Relaxed structures from a DFT study of Pt on Al's site in In3AlAs4 (P-43m)

They can include metastable forms and reference structures, such as a clean host or a free molecule. Learned potentials proposed many of the starting structures, and made any amorphous part.

A periodic cell (Al11As48In36Pt, charge -2, atomic moments summing to 0.7 μB), relaxed in r2SCAN+rVV10:
96
Lattice="5.9727 11.9455 5.9727 5.9727 5.9727 -11.9455 -5.9727 11.9455 -5.9727" pbc="T T T"
As 1.385 19.319 -16.45
In 2.977 17.968 -14.93
In 3.002 23.895 -14.915
As 4.541 13.355 -13.369
As 1.429 16.482 -13.384
As 4.561 19.347 -13.353
In 2.97 14.919 -11.953
Al -0.004 17.901 -11.955
Al 5.969 11.914 -11.938
Al 5.972 17.912 -11.944
In 2.991 20.91 -11.942
As 4.546 10.482 -10.516
As 1.422 13.352 -10.514
As 7.401 13.357 -10.516
As -1.433 16.473 -10.514
As 4.548 16.467 -10.523
As 1.427 19.337 -10.52
As 4.543 22.474 -10.515
In 2.993 11.914 -8.968
In -0.029 14.886 -8.954
In 2.991 17.903 -8.967
In -0.004 20.892 -8.955
In 5.976 20.908 -8.968
In 5.929 26.902 -8.987
In 6.033 8.967 -8.938
In 5.986 14.924 -8.946
In 2.98 23.898 -8.949
As 4.552 7.398 -7.41
As 1.422 10.503 -7.396
As 7.405 10.554 -7.359
As -1.467 13.35 -7.385
As 4.542 13.356 -7.401
As 1.426 16.454 -7.425
As 7.424 16.484 -7.409
As 4.555 19.332 -7.411
As 10.511 19.306 -7.372
As 1.425 22.452 -7.395
As 7.377 22.484 -7.407
As 4.536 25.322 -7.389
In 2.986 8.932 -5.977
Al -0.021 11.926 -5.968
Pt -5.909 11.984 -6.018
In 2.988 14.917 -5.973
Al 0.011 17.885 -5.994
Al 5.998 17.905 -5.978
In 3.003 20.895 -5.976
In 8.965 20.899 -6.042
Al 5.955 23.886 -5.977
Al 5.972 11.956 -5.94
In -3.025 14.889 -5.899
In 9.005 14.966 -5.934
As 4.557 16.474 -4.552
As 10.606 16.549 -4.616
As 1.445 19.302 -4.592
As 7.428 19.34 -4.56
As 1.425 7.385 -4.534
As -1.458 10.508 -4.543
As 4.534 10.507 -4.539
As 1.42 13.364 -4.542
As 7.403 13.388 -4.536
As -1.423 16.493 -4.549
As 4.548 22.458 -4.541
In 2.968 5.936 -2.971
In -0.022 8.954 -2.994
In 2.978 11.938 -2.975
In -0.004 14.936 -2.981
In 5.983 14.933 -2.966
In 3.002 17.914 -2.998
In 9.012 17.88 -3.032
In 0.063 20.88 -3.007
In 5.985 20.88 -3.006
In 2.938 23.817 -2.946
As 1.416 4.502 -1.416
As 4.539 7.38 -1.429
As 1.421 10.497 -1.423
As 4.543 13.367 -1.419
As 1.432 16.499 -1.432
As 7.426 16.492 -1.43
As 4.58 19.316 -1.439
As -1.419 19.363 -1.434
As 1.379 22.414 -1.403
In 2.987 20.894 -0.063
In 2.997 8.953 0.015
Al 5.968 11.93 0.023
In 2.983 14.938 0.004
In 8.936 14.906 0.018
Al 0.002 17.935 -0.002
Al 5.989 17.898 -0.008
As 4.544 10.505 1.449
As 1.41 13.372 1.406
As 4.545 16.501 1.419
As 1.428 19.365 1.421
As 7.386 13.357 1.462
In 2.996 12 2.988
In 5.9 14.899 3.013
In 2.968 17.924 2.97

A periodic cell (Al11As48In36Pt, atomic moments summing to 0.6 μB), relaxed in r2SCAN+rVV10:
96
Lattice="5.9727 11.9455 5.9727 5.9727 5.9727 -11.9455 -5.9727 11.9455 -5.9727" pbc="T T T"
As 1.431 16.462 -13.388
As 4.546 25.303 -13.369
In 2.993 14.906 -11.953
Al 0.007 17.891 -11.954
In 2.99 20.876 -11.948
As 4.552 10.493 -10.517
As 1.435 13.35 -10.519
As -1.42 16.464 -10.519
As 4.549 16.462 -10.518
As 1.431 19.318 -10.519
As 4.541 22.442 -10.519
In 5.99 8.924 -8.975
In 2.996 11.92 -8.96
In 0.004 14.904 -8.959
In 5.985 14.909 -8.959
In 2.99 17.891 -8.961
In 0.006 20.878 -8.96
In 5.968 20.883 -8.963
In 2.981 23.864 -8.956
In 5.959 26.854 -8.966
In 8.974 17.91 -8.938
As 4.556 7.371 -7.413
As 1.439 10.492 -7.401
As 7.407 10.491 -7.401
As -1.423 13.344 -7.397
As 4.552 13.353 -7.402
As 1.432 16.462 -7.401
As 7.412 16.47 -7.395
As 4.547 19.322 -7.403
As 10.533 19.336 -7.365
As 1.424 22.439 -7.394
As 7.387 22.452 -7.407
As 4.534 25.295 -7.396
In 2.998 8.927 -5.98
Al 0.008 11.918 -5.971
Al 5.973 11.919 -5.976
In -2.982 14.9 -5.968
In 2.991 14.904 -5.972
In 8.965 14.911 -5.957
Al 0.004 17.893 -5.977
Al 5.979 17.899 -5.973
In 2.989 20.882 -5.975
In 8.95 20.901 -5.978
Al 5.968 23.878 -5.968
In 2.979 26.852 -5.961
As -4.576 13.322 -4.593
As 10.556 16.492 -4.582
As 1.438 7.376 -4.545
As -1.425 10.487 -4.548
As 4.55 10.489 -4.546
As 1.436 13.345 -4.541
As 7.395 13.346 -4.539
As -1.42 16.465 -4.541
As 4.551 16.464 -4.548
As 1.435 19.317 -4.549
As 7.416 19.321 -4.548
As 4.551 22.436 -4.546
In 2.999 5.947 -2.985
In 0.009 8.932 -2.983
In -2.997 11.92 -3.011
In 2.995 11.916 -2.984
In 0.005 14.903 -2.985
In 5.971 14.908 -2.982
In -2.978 17.892 -2.983
In 2.99 17.886 -2.991
In 8.977 17.879 -3
In 0.02 20.878 -2.974
In 5.986 20.881 -2.99
In 2.986 23.85 -2.968
As 1.44 4.518 -1.429
As -1.42 7.371 -1.43
As 4.55 7.381 -1.423
As 1.438 10.489 -1.423
As -1.429 13.345 -1.434
As 4.546 13.349 -1.421
As 1.427 16.468 -1.428
As 7.408 16.465 -1.43
As 4.563 19.309 -1.443
As 1.426 22.438 -1.394
Al 0.011 5.945 -0.001
In 2.998 8.939 0.016
Al 0.003 11.914 -0.002
Al 5.975 11.926 0.013
In 2.984 14.909 0
Al 0 17.899 0.001
Al 5.984 17.897 -0.001
In 3.004 20.865 -0.011
Pt -0.001 23.862 -0.039
As 1.436 7.375 1.431
As 1.428 13.352 1.429
As 4.544 16.475 1.42
As 1.429 19.331 1.425
As 4.553 10.5 1.452
As 7.401 13.346 1.451
In 5.964 14.916 2.993
In 2.985 17.897 2.985

A periodic cell (Al11As48In36Pt, charge +2, atomic moments summing to 0.6 μB), relaxed in r2SCAN+rVV10:
96
Lattice="5.9727 11.9455 5.9727 5.9727 5.9727 -11.9455 -5.9727 11.9455 -5.9727" pbc="T T T"
In 2.988 11.966 -14.926
In 0.015 14.942 -14.924
As 1.432 16.493 -13.365
As 4.547 25.337 -13.366
Pt 5.967 5.984 -11.948
In 2.965 8.978 -11.932
Al 0.002 11.964 -11.938
In 2.998 14.929 -11.934
Al 0.007 17.923 -11.935
In 2.986 20.908 -11.933
Al 5.971 23.894 -11.944
As 4.551 10.51 -10.524
As 1.432 13.379 -10.508
As -1.424 16.494 -10.51
As 4.541 16.502 -10.509
As 1.427 19.352 -10.512
As 7.391 19.372 -10.523
As 4.54 22.477 -10.516
In 5.958 8.956 -8.959
In 2.99 11.947 -8.954
In -2.969 11.983 -8.967
In 5.964 14.929 -8.966
In 0.015 14.954 -8.953
In 2.981 17.928 -8.955
In 8.933 17.914 -8.977
In 5.954 20.914 -8.957
In 2.978 23.894 -8.96
In 2.968 6.01 -8.946
In 0 8.98 -8.948
As 4.549 7.401 -7.397
As 1.437 10.52 -7.397
As 7.418 10.511 -7.412
As -1.416 13.377 -7.395
As 4.544 13.38 -7.403
As 1.432 16.504 -7.385
As 7.391 16.505 -7.401
As 10.532 19.316 -7.368
As 4.536 19.355 -7.398
As 1.422 22.468 -7.402
As 7.393 22.474 -7.413
As 4.533 25.328 -7.405
In 2.992 3.005 -5.967
Al 0.008 5.986 -5.964
In 2.995 8.977 -5.963
Al 0.015 11.95 -5.965
Al 5.973 11.946 -5.991
In -2.972 14.937 -5.987
In 2.986 14.934 -5.972
In 8.943 14.941 -5.995
Al -0.013 17.925 -5.969
Al 5.957 17.926 -5.971
In 2.974 20.909 -5.981
In -2.966 8.961 -5.949
As -4.56 13.316 -4.574
As 10.545 16.54 -4.574
As 1.441 7.404 -4.541
As -1.41 10.519 -4.538
As 4.558 10.529 -4.542
As 1.434 13.38 -4.542
As 7.402 13.38 -4.544
As -1.431 16.49 -4.525
As 4.54 16.495 -4.547
As 1.426 19.36 -4.532
As 7.392 19.355 -4.546
As 4.535 22.459 -4.548
In 0.008 2.998 -2.991
In 2.994 5.975 -2.982
In 0.018 8.954 -2.971
In 5.972 8.962 -2.987
In -2.958 11.924 -2.964
In 2.993 11.954 -2.991
In 0.014 14.936 -2.984
In 5.961 14.935 -2.995
In 2.984 17.92 -2.99
In -0.019 20.923 -2.984
As 1.425 4.536 -1.419
As -1.422 7.405 -1.422
As 4.543 7.408 -1.425
As 1.441 10.527 -1.427
As -1.42 13.392 -1.418
As 4.546 13.38 -1.43
As 1.428 16.503 -1.427
As 7.396 16.485 -1.435
As 4.544 19.349 -1.436
As 1.414 22.512 -1.379
Al 0.005 5.976 0.004
In 2.985 8.959 -0.001
Al 0.002 11.936 0.001
Al 5.973 11.953 -0.008
In 2.987 14.94 -0.013
As 1.429 7.41 1.429
As 4.544 10.535 1.431
As 7.398 13.379 1.431
As 4.532 16.496 1.429
As 1.424 19.36 1.424
In 2.983 5.988 2.983

A periodic cell (Al5As24In18Pt, charge -1), relaxed in r2SCAN+rVV10 with forces of up to 0.11 eV/Å left:
48
Lattice="-5.9727 -5.9727 5.9727 -5.9727 5.9727 5.9727 -5.9727 0 -11.9455" pbc="T T T"
As -7.266 1.329 -7.501
As -10.442 -1.387 -7.424
As -10.408 4.426 -7.224
In -8.848 -2.879 -5.958
Al -11.907 -0.015 -5.969
Al -5.85 -0.018 -5.997
In -8.794 2.82 -6.006
As -10.452 -4.53 -4.755
As -13.358 -1.382 -4.494
As -7.293 -1.368 -4.51
As -10.437 1.388 -4.541
As -4.463 1.403 -4.493
In -11.866 -3.036 -3.102
In -11.915 3.006 -3.089
In -8.909 -0.008 -2.937
In -14.922 -0.046 -2.831
In -2.939 0.009 -2.824
As -10.443 4.532 -1.496
As -10.488 -1.473 -1.443
As -4.536 -1.484 -1.358
As -7.36 1.437 -1.387
As -13.313 1.484 -1.435
In -8.932 -2.991 0.021
Al -11.91 -0.005 -0.038
Al -5.947 -0.012 0.045
In -8.93 3.006 0.022
As -13.309 -1.474 1.386
As -10.493 1.423 1.422
As -7.369 -1.461 1.47
As -4.553 1.453 1.47
As -7.404 4.528 1.534
In -14.919 0.009 2.85
In -2.904 -0.056 2.86
In -11.904 -2.996 2.995
In -8.938 -0.008 2.984
In -11.917 2.969 3.011
In -5.988 -3.011 3.131
In -5.94 2.98 3.115
As -13.402 1.407 4.525
As -10.569 -1.359 4.556
As -7.425 1.398 4.59
As -7.466 -4.459 4.762
Al -12.013 -0.003 6.032
In -9.047 -2.852 6.05
In -9.045 2.851 6.087
As -7.386 4.483 7.22
As -10.586 1.338 7.547
Pt -11.912 -0.015 11.839

A periodic cell (Al5As24In18Pt, charge +3), relaxed in HSE06:
48
Lattice="-5.9727 -5.9727 5.9727 -5.9727 5.9727 5.9727 -5.9727 0 -11.9455" pbc="T T T"
As -7.411 1.436 -7.404
In -8.932 -2.972 -6.027
Al -5.991 -0.011 -5.957
In -8.96 2.971 -5.915
As -10.558 -4.616 -4.595
As -7.422 -1.448 -4.537
As -10.517 1.406 -4.549
As -4.545 1.428 -4.547
In -11.994 -2.978 -2.982
In -3.044 -0.079 -3.027
In -8.946 -0.009 -2.976
In -11.87 2.973 -2.984
In -5.981 2.962 -2.988
As -10.502 -1.458 -1.456
As -13.382 1.432 -1.455
As -4.583 -1.432 -1.425
As -7.404 1.423 -1.431
As -10.525 4.553 -1.42
In -8.968 -3.009 -0.013
Al -11.935 -0.012 -0.035
Al -6.005 -0.008 0.017
Pt -0.019 -0.009 0.002
In -8.968 2.959 -0.011
As -7.435 -1.458 1.434
As -13.354 -1.436 1.408
As -1.415 -1.393 1.389
As -10.53 1.423 1.412
As -4.559 1.434 1.443
As -7.409 4.552 1.403
In -5.945 -2.973 2.956
In -14.889 -0.082 3.006
In -8.99 -0.009 2.956
In -3.021 0.046 3.015
In -11.953 2.965 2.967
In -6.066 2.975 2.969
As -10.511 -1.451 4.516
As -4.555 -1.452 4.54
As -13.388 1.427 4.524
As -7.423 1.408 4.533
As -7.374 -4.615 4.576
Al -11.943 -0.015 5.935
In -8.977 2.973 5.901
In -9.002 -2.977 6.009
Al -5.985 -0.004 5.965
As -7.415 -1.447 7.392
As -10.532 1.432 7.389
In -8.945 0.05 8.913
As -10.567 -1.374 10.559

A periodic cell (Al5As24In18Pt, charge +2, net moment 1 μB), relaxed in HSE06:
48
Lattice="-5.9727 -5.9727 5.9727 -5.9727 5.9727 5.9727 -5.9727 0 -11.9455" pbc="T T T"
As -10.541 -1.446 -7.373
As -7.406 1.448 -7.398
In -8.929 -2.986 -6.02
Al -11.945 0.027 -5.97
Al -5.981 0.009 -5.953
In -8.93 3.013 -5.934
As -10.54 -4.621 -4.613
As -13.347 -1.446 -4.569
As -10.507 1.46 -4.553
As -7.424 -1.433 -4.543
As -4.532 1.447 -4.534
In -14.848 0.049 -3.059
In -11.965 -3.007 -3.004
In -5.977 -2.98 -2.998
In -3.026 -0.051 -3.001
In -8.952 0.019 -2.985
In -11.89 3.044 -3.012
As -10.501 -1.448 -1.464
As -13.346 1.464 -1.47
As -4.582 -1.412 -1.417
As -16.43 -1.321 -1.429
As -7.398 1.438 -1.426
As -10.512 4.57 -1.413
In -8.958 -2.977 0
Al -11.918 0.014 -0.033
Al -5.998 0.013 0.037
In -8.957 2.981 0
As -13.331 -1.412 1.421
As -1.487 -1.315 1.439
As -10.513 1.438 1.429
As -7.401 4.572 1.417
As -7.412 -1.451 1.468
As -4.57 1.464 1.471
In -11.934 -2.981 3
In -5.944 -3.006 3.001
In -14.886 -0.055 3.004
In -8.96 0.019 2.988
In -6.021 3.042 3.008
In -3.064 0.055 3.061
As -10.493 -1.428 4.544
As -13.383 1.448 4.533
As -7.378 -4.617 4.621
As -7.405 1.461 4.554
In -8.976 3.017 5.936
In -8.986 -2.985 6.016
Al -11.934 0.012 5.956
Pt -5.972 5.902 5.974
As -10.504 1.445 7.404

A periodic cell (Al5As24In18Pt, charge +1), relaxed in HSE06:
48
Lattice="-5.9727 -5.9727 5.9727 -5.9727 5.9727 5.9727 -5.9727 0 -11.9455" pbc="T T T"
As -7.423 1.44 -7.396
In -8.956 -3.034 -6.016
Al -5.989 0.007 -5.957
In -8.937 3.04 -5.968
As -10.567 -4.672 -4.653
As -7.444 -1.447 -4.56
As -10.515 1.49 -4.559
As -4.531 1.439 -4.527
In -14.793 0.025 -3.113
In -11.96 -3.061 -3.036
In -5.987 -2.978 -3.002
In -8.969 0.02 -3.003
In -3.013 -0.046 -2.983
In -11.93 3.086 -3.035
As -10.517 -1.465 -1.485
As -16.346 -1.277 -1.502
As -13.337 1.466 -1.494
As -4.59 -1.417 -1.421
As -7.404 1.428 -1.431
As -10.515 4.565 -1.415
In -8.962 -2.973 -0.001
Al -11.923 0.014 -0.044
Al -6 0.008 0.043
In -8.959 2.98 -0.002
As -13.331 -1.414 1.419
As -10.512 1.429 1.43
As -7.405 4.568 1.417
As -7.404 -1.47 1.486
As -1.565 -1.257 1.496
As -4.588 1.464 1.488
In -5.957 -3.062 3.035
In -11.933 -2.977 3
In -14.908 -0.05 2.982
In -8.951 0.019 3.002
In -5.992 3.079 3.026
In -3.122 0.033 3.108
As -13.394 1.441 4.525
As -4.603 -1.465 4.602
As -10.483 -1.44 4.559
As -7.405 1.49 4.558
As -7.361 -4.667 4.658
In -8.972 -3.031 6.008
Al -11.935 0.014 5.957
Al -5.974 0.043 5.972
In -8.974 3.048 5.969
Pt -5.967 5.756 5.961
As -7.343 -1.469 7.338
As -10.492 1.44 7.399

A periodic cell (Al5As24In18Pt, net moment 1 μB), relaxed in HSE06:
48
Lattice="-5.9727 -5.9727 5.9727 -5.9727 5.9727 5.9727 -5.9727 0 -11.9455" pbc="T T T"
As -7.446 1.45 -7.394
In -8.981 -3.077 -5.982
Al -6.009 0.008 -5.978
In -8.956 3.079 -5.984
As -10.537 -4.705 -4.579
As -7.45 -1.448 -4.573
As -4.566 1.449 -4.563
As -10.527 1.504 -4.568
In -14.797 -0.002 -3.111
In -11.928 -3.078 -3.028
In -5.989 -2.971 -3.002
In -8.98 0.027 -3.023
In -3.034 -0.009 -3.027
In -11.947 3.089 -3.016
As -10.521 -1.447 -1.479
As -16.382 -1.279 -1.519
As -13.338 1.45 -1.483
As -4.581 -1.405 -1.438
As -7.408 1.423 -1.441
As -10.508 4.567 -1.406
In -8.963 -2.96 -0.001
Al -11.926 0.01 -0.028
Al -5.998 0.004 0.028
In -8.959 2.976 -0.002
As -13.339 -1.403 1.439
As -10.511 1.425 1.44
As -7.411 4.569 1.406
As -7.402 -1.452 1.481
As -1.534 -1.264 1.516
As -4.587 1.449 1.475
In -5.987 -3.079 3.026
In -11.93 -2.97 3.001
In -14.887 -0.01 3.025
In -8.941 0.027 3.021
In -5.974 3.085 3.007
In -3.124 0.008 3.106
As -7.386 -4.704 4.58
As -4.612 -1.489 4.609
As -10.474 -1.442 4.572
As -13.358 1.451 4.561
As -7.392 1.504 4.567
In -8.941 -3.076 5.972
Al -11.914 0.014 5.977
Al -5.975 0.032 5.973
In -8.954 3.084 5.984
Pt -5.969 5.787 5.966
As -7.334 -1.495 7.333
As -10.469 1.452 7.395

A periodic cell (Al5As24In18Pt, charge -1), relaxed in HSE06:
48
Lattice="-5.9727 -5.9727 5.9727 -5.9727 5.9727 5.9727 -5.9727 0 -11.9455" pbc="T T T"
As -7.433 -1.212 -10.481
As -7.488 1.46 -7.406
In -8.987 -3.117 -5.96
Al -6.034 0.019 -6.017
In -8.988 3.121 -6.007
As -7.444 -1.448 -4.59
As -10.532 1.512 -4.578
As -4.6 1.469 -4.625
As -10.445 -4.73 -4.473
In -14.795 -0.052 -3.084
In -3.075 -0.002 -3.123
In -11.905 -3.1 -3.021
In -5.979 -2.96 -3.007
In -8.982 0.03 -3.048
In -11.967 3.11 -3.032
As -10.522 -1.427 -1.483
As -4.557 -1.397 -1.461
As -13.324 1.446 -1.489
As -7.399 1.421 -1.465
As -10.503 4.559 -1.402
In -8.954 -2.933 -0.01
Al -11.923 0.018 -0.018
Al -5.979 0.013 0.004
In -8.95 2.962 -0.012
As -13.34 -1.398 1.444
As -10.496 1.423 1.448
As -7.395 4.557 1.383
As -7.378 -1.434 1.467
As -4.577 1.445 1.467
In -5.99 -3.105 3.003
In -11.915 -2.961 2.989
In -8.913 0.031 3.027
In -5.931 3.108 3.01
In -14.821 -0.001 3.104
In -3.108 -0.04 3.07
As -7.46 -4.729 4.46
As -4.608 -1.523 4.605
As -10.459 -1.439 4.57
As -13.302 1.475 4.607
As -7.367 1.514 4.562
In -8.919 -3.112 5.933
Pt -5.965 -5.917 5.965
Al -11.87 0.025 5.999
Al -5.966 0.016 5.966
In -8.907 3.124 5.991
As -7.322 -1.525 7.323
As -10.408 1.459 7.39
As -10.471 -1.22 10.471

A periodic cell (Al5As24In18Pt, charge -2, net moment 1 μB), relaxed in HSE06 with forces of up to 0.12 eV/Å left:
48
Lattice="-5.9727 -5.9727 5.9727 -5.9727 5.9727 5.9727 -5.9727 0 -11.9455" pbc="T T T"
As -7.391 -1.317 -10.521
As -7.431 1.427 -7.434
Al -5.99 0.016 -6.02
In -8.967 3.048 -6.045
In -8.984 -3.054 -5.932
As -13.318 -1.484 -4.598
As -7.406 -1.416 -4.571
As -10.524 1.488 -4.57
As -4.574 1.465 -4.605
As -10.494 -4.644 -4.523
In -3.01 0.049 -3.054
In -11.887 -3.045 -3.016
In -5.972 -2.953 -2.985
In -14.864 -0.076 -3.029
In -8.973 0.033 -3.03
In -12.001 3.042 -3.012
As -4.523 -1.407 -1.451
As -7.393 1.439 -1.458
As -10.525 -1.393 -1.448
As -13.367 1.426 -1.445
As -10.504 4.546 -1.434
In -8.956 -2.927 -0.007
Al -11.947 0.022 0.007
Al -5.956 0.016 -0.021
In -8.95 2.987 -0.008
As -13.378 -1.407 1.433
As -7.379 -1.4 1.435
As -10.507 1.442 1.445
As -4.532 1.42 1.423
As -7.394 4.544 1.42
In -11.931 -2.951 2.971
In -6.01 -3.048 2.999
In -3.032 -0.076 3.007
In -14.888 0.048 3.036
In -8.926 0.033 3.014
In -5.893 3.037 2.988
As -7.411 -4.642 4.51
As -4.582 -1.48 4.579
As -10.5 -1.409 4.555
As -13.333 1.468 4.593
As -7.374 1.489 4.551
In -8.922 -3.049 5.909
Pt -5.957 -5.957 5.955
Al -11.915 0.022 6.005
Al -5.965 0.008 5.965
In -8.925 3.055 6.023
As -10.464 1.432 7.414
As -10.499 -1.329 10.497

A periodic cell (Al5As24In18Pt, charge -3), relaxed in HSE06:
48
Lattice="-5.9727 -5.9727 5.9727 -5.9727 5.9727 5.9727 -5.9727 0 -11.9455" pbc="T T T"
As -7.378 1.398 -7.469
In -8.956 2.975 -6.085
Al -5.946 0.022 -6.025
In -8.98 -2.985 -5.903
As -10.539 -4.568 -4.58
As -13.345 -1.439 -4.57
As -7.364 -1.38 -4.552
As -10.519 1.465 -4.557
As -4.541 1.457 -4.578
As -13.307 4.576 -4.608
In -11.868 -2.991 -3.019
In -5.967 -2.946 -2.964
In -14.938 -0.099 -2.961
In -8.969 0.032 -3.012
In -2.946 0.077 -2.984
In -12.05 2.981 -2.999
As -7.389 1.453 -1.453
As -10.512 4.528 -1.464
As -10.529 -1.367 -1.411
As -4.49 -1.425 -1.434
As -13.411 1.408 -1.395
In -8.955 -2.925 -0.004
Al -11.974 0.023 0.033
Al -5.932 0.022 -0.045
In -8.954 3.005 -0.007
As -13.414 -1.427 1.419
As -7.378 -1.366 1.4
As -4.485 1.405 1.376
As -10.52 1.456 1.443
As -7.392 4.525 1.451
In -2.957 -0.11 2.932
In -6.028 -2.989 2.998
In -11.943 -2.947 2.956
In -8.938 0.033 2.999
In -14.955 0.078 2.968
In -5.854 2.973 2.975
As -10.539 -1.381 4.541
As -7.382 1.464 4.541
As -7.353 -4.569 4.558
As -4.55 -1.436 4.55
As -13.367 1.456 4.573
As -4.573 4.562 4.57
In -8.915 -2.988 5.881
Al -11.958 0.021 6.012
Al -5.962 -0.001 5.963
In -8.937 2.982 6.067
As -10.521 1.404 7.445
Pt -11.919 0.013 11.921

A periodic cell (Al5As24In18Pt, charge +1, net moment 2 μB), relaxed in HSE06:
48
Lattice="-5.9727 -5.9727 5.9727 -5.9727 5.9727 5.9727 -5.9727 0 -11.9455" pbc="T T T"
As -7.438 1.449 -7.396
In -8.959 -3.036 -5.991
Al -6.006 0.003 -5.977
In -8.965 3.046 -5.959
As -7.432 -1.446 -4.557
As -4.571 1.448 -4.572
As -10.52 1.464 -4.561
As -10.503 -4.655 -4.53
In -14.859 0.013 -3.051
In -3.054 -0.029 -3.052
In -11.946 -3.031 -2.996
In -5.98 -2.983 -3
In -8.964 0.015 -3.007
In -11.912 3.043 -3.002
As -10.51 -1.44 -1.462
As -13.349 1.443 -1.464
As -4.574 -1.412 -1.435
As -7.403 1.424 -1.437
As -10.511 4.562 -1.407
In -8.961 -2.974 -0.003
Al -11.925 0.004 -0.019
Al -5.995 0.001 0.019
Pt -0.005 -0.002 0.003
In -8.96 2.968 -0.003
As -13.345 -1.414 1.432
As -1.45 -1.316 1.448
As -10.512 1.425 1.436
As -7.408 4.562 1.405
As -7.41 -1.445 1.46
As -4.575 1.444 1.461
In -11.937 -2.983 2.997
In -5.971 -3.033 2.993
In -14.864 -0.032 3.046
In -8.954 0.013 3.003
In -3.062 0.019 3.048
In -6.005 3.043 2.997
As -7.421 -4.654 4.532
As -4.578 -1.475 4.574
As -10.489 -1.442 4.555
As -13.351 1.449 4.566
As -7.398 1.463 4.558
In -8.962 -3.036 5.984
Al -11.915 0.006 5.973
Al -5.975 0.011 5.973
In -8.951 3.048 5.953
As -7.371 -1.475 7.37
As -10.48 1.448 7.397
As -10.505 -1.316 10.505

A periodic cell (Al5As24In18Pt, charge -1, net moment 2 μB), relaxed in HSE06 with forces of up to 0.12 eV/Å left:
48
Lattice="-5.9727 -5.9727 5.9727 -5.9727 5.9727 5.9727 -5.9727 0 -11.9455" pbc="T T T"
As -7.398 1.424 -7.417
In -8.981 -3.023 -5.955
Al -5.97 0.009 -5.981
In -8.943 3.013 -6.015
As -10.569 -4.622 -4.613
As -7.416 -1.419 -4.558
As -10.523 1.482 -4.557
As -4.537 1.442 -4.543
In -11.918 -3.029 -3.028
In -5.983 -2.966 -2.988
In -14.862 -0.021 -3.047
In -8.975 0.027 -3.008
In -2.974 0.023 -2.966
In -11.981 3.035 -3.002
As -16.405 -1.375 -1.489
As -10.525 -1.422 -1.45
As -4.552 -1.419 -1.431
As -13.371 1.438 -1.441
As -7.4 1.435 -1.437
As -10.509 4.552 -1.432
In -8.962 -2.957 -0.001
Al -11.949 0.01 -0.007
Al -5.975 0.006 0.007
In -8.959 2.99 -0.002
As -13.369 -1.42 1.429
As -10.519 1.436 1.435
As -4.55 1.434 1.437
As -7.41 4.552 1.432
As -7.398 -1.426 1.452
As -1.507 -1.363 1.481
In -11.936 -2.965 2.987
In -5.999 -3.03 3.026
In -14.947 0.022 2.964
In -8.947 0.028 3.007
In -3.056 -0.021 3.043
In -5.938 3.03 2.995
As -13.386 1.443 4.542
As -7.356 -4.619 4.613
As -10.507 -1.415 4.558
As -4.586 -1.449 4.586
As -7.397 1.481 4.557
In -8.943 -3.02 5.95
Al -11.953 0.013 5.981
Al -5.974 0.024 5.973
In -8.972 3.018 6.013
Pt -5.968 5.797 5.962
As -7.361 -1.451 7.358
As -10.519 1.426 7.416

A periodic cell (Al5As24In18Pt, net moment 3 μB), relaxed in HSE06:
48
Lattice="-5.9727 -5.9727 5.9727 -5.9727 5.9727 5.9727 -5.9727 0 -11.9455" pbc="T T T"
As -7.398 1.43 -7.414
In -8.96 -2.981 -5.973
Al -5.971 0.006 -5.976
In -8.962 2.985 -5.981
As -10.533 -4.557 -4.56
As -7.402 -1.421 -4.544
As -10.515 1.433 -4.545
As -4.539 1.438 -4.547
In -11.943 -2.981 -2.991
In -5.974 -2.978 -2.985
In -8.956 0.008 -2.987
In -2.986 0.002 -2.987
In -11.945 2.985 -2.987
As -10.516 -1.418 -1.428
As -4.542 -1.426 -1.427
As -13.386 1.431 -1.428
As -7.397 1.437 -1.432
As -10.517 4.548 -1.432
In -8.96 -2.977 -0.004
Al -11.953 0.006 0.002
Al -5.97 0.007 -0.002
Pt -0.005 -0.002 0.005
In -8.961 2.986 -0.003
As -13.377 -1.429 1.426
As -7.404 -1.42 1.426
As -10.522 1.436 1.43
As -4.534 1.432 1.428
As -7.404 4.546 1.429
In -11.944 -2.98 2.982
In -5.975 -2.98 2.986
In -14.932 0.001 2.982
In -8.963 0.007 2.983
In -2.986 -0.009 2.984
In -5.973 2.987 2.985
As -10.518 -1.421 4.54
As -4.548 -1.429 4.547
As -13.379 1.437 4.543
As -7.404 1.433 4.541
As -7.383 -4.557 4.556
As -4.563 4.562 4.562
In -8.957 -2.983 5.966
Al -11.95 0.004 5.975
Al -5.975 0.002 5.973
In -8.96 2.983 5.975
As -7.402 -1.429 7.399
As -10.523 1.429 7.412
As -7.392 4.552 7.389
In -8.962 -0.006 8.959

A periodic cell (Al5As24In18Pt, charge +3), relaxed in DD-RSH-CAM:
48
Lattice="-5.9727 -5.9727 5.9727 -5.9727 5.9727 5.9727 -5.9727 0 -11.9455" pbc="T T T"
As -7.408 1.433 -7.401
In -8.934 -2.975 -6.024
Al -5.992 -0.011 -5.957
In -8.962 2.973 -5.92
As -10.559 -4.621 -4.598
As -10.521 1.405 -4.553
As -4.549 1.425 -4.551
As -7.42 -1.445 -4.539
In -11.992 -2.981 -2.985
In -3.042 -0.076 -3.025
In -8.947 -0.007 -2.977
In -11.874 2.975 -2.986
In -5.981 2.963 -2.989
As -10.505 -1.456 -1.454
As -13.38 1.429 -1.453
As -4.585 -1.429 -1.421
As -7.401 1.421 -1.427
As -10.529 4.557 -1.418
In -8.968 -3.009 -0.013
Al -11.935 -0.012 -0.037
Al -6.005 -0.007 0.019
Pt -0.019 -0.008 0.002
In -8.968 2.962 -0.011
As -7.433 -1.455 1.432
As -13.352 -1.433 1.404
As -1.412 -1.388 1.386
As -10.533 1.421 1.408
As -4.561 1.431 1.441
As -7.405 4.556 1.401
In -5.948 -2.977 2.958
In -14.891 -0.079 3.004
In -8.989 -0.008 2.957
In -3.02 0.042 3.015
In -11.953 2.966 2.968
In -6.061 2.978 2.972
As -4.559 -1.451 4.543
As -10.514 -1.449 4.518
As -13.385 1.424 4.527
As -7.42 1.406 4.536
As -7.372 -4.62 4.578
Al -11.942 -0.015 5.935
In -8.975 2.975 5.905
In -9 -2.981 6.006
Al -5.985 -0.005 5.965
As -7.412 -1.446 7.388
As -10.535 1.429 7.387
In -8.947 0.046 8.914
As -10.57 -1.369 10.563
